ScSbO4 [Cmmm] | DFT-r2SCAN | shear modulus: 100 GPa | Young's modulus: 256 GPa
BiBeLi [P6_3mc, hexagonal] | DFT-HSE06 | calculated band gap: 1.09 eV
Al2Ba2Te5 [P1, triclinic] | DFT-r2SCAN | energy of formation: -1.16 eV/atom
SnYSrSb3 [R-3m, rhombohedral] | DFT-r2SCAN | energy of formation: -0.85 eV/atom
RhSrAs [P2_13, cubic], no spin | r²SCAN+rVV10 | volume: 22.9 Å³/atom
GaHg5P2O [I2_12_12_1, orthorhombic] | r²SCAN+rVV10 | volume: 26.2 Å³/atom
ScMnMg3N4 [P2_1/m, monoclinic] | DFT-HSE06 | net moment: 0.00 μB/atom
CrMgCuTe3 [P6_3mc, hexagonal] | r²SCAN+rVV10 | energy of formation: -0.42 eV/atom
As4Te4 [P21/c] | r²SCAN+rVV10 | energy of formation: 0.06 eV/atom
MoPO4 [P-1, triclinic] | r²SCANh | calculated least direct gap: 3.27 eV | density: 4.78 g/cm³ | energy above competing phases: 7 meV/atom
Ti3BO [Pnma, orthorhombic] | DFT-PBEsol | net moment: 0.00 μB/atom
InNaSe2 [R-3m, rhombohedral] | r²SCAN+rVV10 | density: 5.19 g/cm³ | energy above competing phases: -63 meV/atom | cohesive energy: 3.31 eV/atom
Li2GeS3 [Cmc21], (100) surface | DFT-r2SCAN | surface energy: 0.29 J/m2
Mn3TiTe4 [P-43m] | DFT-r2SCAN | energy of formation: -0.54 eV/atom
TiVO4 [C2/m] | r²SCAN+U | calculated band gap: 1.04 eV
Gd6WO12 [R-3] | DFT-HSE06 | calculated band gap: 4.40 eV